Crystal & Case & Method & Remark & Result \\
\hline
amorphous oxide with a metal composition of In:Ga:Zn = 2:3:1 & O atom (bonded to 1 In and 2 Ga at 1.84 to 2.16 Å), no defects, quench #6 & HSE06 on r2SCAN geometries & such values missed their lab check; a learned potential made the glass & ¹⁷O QCC (C_Q) 5.40 MHz \\
amorphous Ga-Zn mixed oxide with a molar Ga-to-Zn ratio of 5:1 & O atom (bonded to 3 Ga; 3.83 Å from the defect) at an O vacancy holding one H (charge +1; as H on metal; the missing O was bonded to 3 Ga; nearest metals Ga at 1.6 Å, Ga at 1.9 Å, Ga at 3.0 Å, Ga at 3.2 Å and Ga at 3.6 Å) & r2SCAN meta-GGA & such values missed their lab check; a learned potential made the glass; includes a lasting rearrangement of the glass & ¹⁷O QCC (C_Q) 6.10 MHz; asymmetry parameter η of the electric field gradient tensor 0.75 \\
amorphous In-Ga-Zn oxide (In:Ga:Zn = 1:3:2) & O atom (bonded to 2 Ga and 2 Zn; 3.33 Å from the defect) at interstitial H (charge -1; as a hydroxyl; nearest metals Ga at 2.4 Å, Zn at 2.5 Å, In at 2.6 Å, Zn at 2.8 Å and Zn at 2.8 Å) & r2SCAN meta-GGA & such values missed their lab check; a learned potential made the glass; metals trap two of the electrons, and in HSE06 such forms are almost never as stable as charge +1 & ¹⁷O QCC (C_Q) -3.13 MHz; asymmetry parameter η of the electric field gradient tensor 0.80 \\
amorphous In-Ga mixed oxide with a molar In-to-Ga ratio of 1:5 & O atom (bonded to 3 Ga; 2.57 Å from the defect) at an O vacancy holding two H (charge 0; as two H on metals; the missing O was bonded to 3 Ga; nearest metals Ga at 2.0 Å, Ga at 2.1 Å, Ga at 2.5 Å, Ga at 3.4 Å and In at 3.5 Å) & HSE06 on r2SCAN geometries & such values missed their lab check; a learned potential made the glass & ¹⁷O QCC (C_Q) 5.69 MHz \\
amorphous In-Zn mixed oxide with a molar In-to-Zn ratio of 2:1 & O atom (bonded to 1 In and 3 Zn; 2.59 Å from the defect) at interstitial H (charge -1; as H on metal; nearest metals In at 1.8 Å, Zn at 2.2 Å, Zn at 2.5 Å, In at 2.7 Å and In at 3.0 Å) & r2SCAN meta-GGA & such values missed their lab check; a learned potential made the glass; usually not the lowest form at this charge; includes a lasting rearrangement of the glass & ¹⁷O QCC (C_Q) 1.70 MHz; asymmetry parameter η of the electric field gradient tensor 0.63 \\
amorphous In-Ga mixed oxide with a molar In-to-Ga ratio of 2:1 & O atom (bonded to 4 In; 3.37 Å from the defect) at an O vacancy holding one H (charge +1; as H on metal; the missing O was bonded to 3 In and 1 Ga; nearest metals In at 2.2 Å, In at 2.2 Å, In at 2.2 Å, Ga at 2.3 Å and Ga at 4.0 Å) & LAK on r2SCAN geometries & such values missed their lab check; a learned potential made the glass & ¹⁷O QCC (C_Q) -1.53 MHz \\
amorphous InGaZnO4 & O atom (bonded to 2 In and 1 Ga; to 2 In, 1 Ga and 1 Zn without the defect; 1.91 Å from the defect) at an O vacancy (charge +2; the missing O was bonded to 2 In and 2 Ga; nearest metals In at 2.2 Å, Ga at 2.3 Å, Ga at 2.4 Å, In at 2.7 Å and Ga at 3.3 Å) & LAK on r2SCAN geometries & such values missed their lab check; a learned potential made the glass & ¹⁷O QCC (C_Q) 3.54 MHz \\
amorphous oxide with a metal composition of In:Ga:Zn = 1:1:2 & O atom (bonded to 1 In and 3 Zn; 3.91 Å from the defect) at interstitial H (charge -1; as a hydroxyl; nearest metals Zn at 2.4 Å, Zn at 2.5 Å, Zn at 2.6 Å, Zn at 2.7 Å and In at 2.8 Å) & r2SCAN meta-GGA & such values missed their lab check; a learned potential made the glass; it may ionize in a larger cell; metals trap two of the electrons, and in HSE06 such forms are almost never as stable as charge +1 & ¹⁷O QCC (C_Q) 4.13 MHz; asymmetry parameter η of the electric field gradient tensor 0.17 \\
amorphous In-Ga mixed oxide with a molar In-to-Ga ratio of 1:1 & O atom (bonded to 3 In and 1 Ga; 2.80 Å from the defect) at an O vacancy (charge 0; the missing O was bonded to 2 In and 2 Ga; nearest metals Ga at 1.3 Å, In at 1.9 Å, In at 2.2 Å, Ga at 2.6 Å and Ga at 3.6 Å) & r2SCAN meta-GGA & such values missed their lab check; a learned potential made the glass; the sign means little, as η is near 1 & ¹⁷O QCC (C_Q) 1.87 MHz; asymmetry parameter η of the electric field gradient tensor 0.99 \\
amorphous oxide with a metal composition of In:Ga:Zn = 2:1:3 & O atom (bonded to 1 In and 2 Zn; 3.70 Å from the defect) at an O vacancy (charge +2; the missing O was bonded to 1 In and 3 Zn; nearest metals Zn at 1.9 Å, Zn at 2.1 Å, In at 2.5 Å, Zn at 2.6 Å and Zn at 3.1 Å) & HSE06 on r2SCAN geometries & such values missed their lab check; a learned potential made the glass & ¹⁷O QCC (C_Q) -3.23 MHz \\
amorphous In-Ga-Zn oxide (In:Ga:Zn = 3:2:1) & O atom (bonded to 3 In and 1 Ga; 3.17 Å from the defect) at an O vacancy (charge +2; the missing O was bonded to 1 In and 2 Ga; nearest metals In at 2.2 Å, Ga at 2.4 Å, Ga at 3.2 Å, In at 3.7 Å and Ga at 3.8 Å) & HSE06 on r2SCAN geometries & such values missed their lab check; a learned potential made the glass & ¹⁷O QCC (C_Q) 1.49 MHz \\
amorphous In-Zn mixed oxide with a molar In-to-Zn ratio of 5:1 & O atom (bonded to 3 In; 2.16 Å from the defect) at interstitial H (charge -1; as a hydroxyl; nearest metals In at 2.4 Å, Zn at 2.5 Å, In at 2.7 Å, In at 2.9 Å and In at 2.9 Å) & HSE06 on r2SCAN geometries & such values missed their lab check; a learned potential made the glass; it may ionize in a larger cell; metals trap two of the electrons, and in HSE06 such forms are almost never as stable as charge +1 & ¹⁷O QCC (C_Q) 4.93 MHz \\